Formula & Space group & Functional & Mean interband ε2 from 800 to 2500 nm \\
\hline
La4SbTeS2 & Imma & r2SCAN+rVV10 & 12 \\
ZrV$_{6}$Ge$_{6}$ & P6/mmm & r2SCAN & 42 \\
Ba$_{4}$Pd$_{3}$Ge & Pmm2 & r2SCAN & 16 \\
TiV$_{4}$Cr & P4/mmm & r2SCAN & 41 \\
Sc6C2Sb3 & I4/mmm & r2SCAN & 13 \\
TiTaMoGa & P4mm & r2SCAN & 36 \\
Y4Zn2In5 & P2/m & r2SCAN & 32 \\
Ta2Pd8Al & Immm & r2SCAN & 27 \\
Y$_{2}$IrGa$_{3}$ & P6$_{3}$/mmc & r2SCAN & 24 \\
Ba$_{3}$Pt$_{3}$Zn$_{2}$ & Cmcm & r2SCAN & 26 \\
Li$_{2}$AgIn & F$\bar{4}$3m & r2SCAN & 17 \\
SrInGe & Pnma & r2SCAN & 21 \\